According to GW (G0W0@r2SCAN), AlAuZr [F-43m] has a theoretical minimum direct band gap of 0.966 eV.

At the SevenNet-0 (machine-learned potential) level, GaTi5 [Cmmm] (+3% uniaxial strain along [001]) (remark: doubtful: it relaxed to a cell whose proportions differ from the given one's by over 8%) shows a lowest zone-center optical phonon frequency (negative if imaginary) of 76.91 cm^-1.

At the DFT-LDA level, HfO6Sn2 [P-31m] (-1.2% uniaxial strain along [0001]) shows a theoretical bandgap energy of 2.86 eV.

According to TM, Au2CuFe [P4/mmm] has an electronic density of states near the Fermi level (within about 0.2 eV) of 0.611 states/eV per atom, an average vF of 5.129 10⁵ m/s, a spin polarization P close to the Fermi level of -51.63 % and a maximum atom-resolved spin moment of 2.935 Bohr magnetons.

According to r2SCAN+SOC, ordered TaSnS3.5Se0.5 [P3m1] has an electronic density of states near the Fermi level (within about 0.4 eV) of 0.303 states/eV per atom.

According to HSE06+BSE, AlPS3Se [P1] has an Eb^exc of the direct-exciton ground state of 0.497 eV and an index of refraction n at a wavelength of 589 nm accounting for electron-hole attraction of 2.509.

According to DFT (PBEsol), Ta3W5 [I-4m2] has an electronic density of states near the Fermi level (within about 0.2 eV) of 0.420 states/eV per atom, a Voigt–Reuss–Hill shear modulus of 116.0 GPa, a modulus of elasticity (Hill average) of 305.7 GPa, a single-crystal elastic constant C11 of 428.6 GPa, a single-crystal elastic constant C12 of 218.2 GPa and a single-crystal elastic constant C13 of 192.2 GPa.

At the r2SCAN meta-GGA level, CCaFLiO3 [P-6m2] shows a theoretical minimum direct band gap of 4.545 eV.

According to DFT-LDA, AlIn2N3 [Imm2] has a theoretical bandgap energy of 0.81 eV.

At the HSE06 hybrid DFT level, HfPd2Zn [P63/mmc] shows a theoretical bandgap energy of 0.00 eV.

According to DFT (PBEsol), KBrCl2 [P63/mmc] has a static dielectric constant of 6.0.

According to r2SCAN meta-GGA, CuO2Rb5Te [P4/mmm] has an effective mass of electrons of 0.62 m_e.

According to HSE06+D3, Pb2CdI6 [P-31m] (-2.25% biaxial strain in the (0001) plane, other dimensions held) has a lowest zone-center optical phonon frequency (negative if imaginary) of 16.89 cm^-1.

According to r2SCAN meta-GGA, GePdTi [P-62m] (+2.4% biaxial strain in the (0001) plane) (remark: without LO-TO splitting) has a highest Γ-point phonon frequency of 250 cm^-1.

At the DD-PBE0 level, Ag2AuCl6K3 [C2/m] shows a theoretical bandgap energy of 7.24 eV.

At the DFT (PBEsol) level, ordered Mg0.5Cd0.5AgScTe3 [P1] shows a mass density of 5.050 g/cm3, an average distance from each atom to its closest neighbor of 2.755 Å, an a-axis lattice constant of 7.804 Å, a b-axis lattice constant of 7.824 Å, a cell parameter along the c axis of 7.885 Å and a mean separation ⟨d⟩ between magnesium and its 4 closest neighbors of 2.793 Å.